Computed values

At the LAK level, CdZn2Se3 in Cmc21 (remark: doubtful: it includes the strain energy of another functional's geometry) shows an E_form of -0.9 eV atom⁻¹.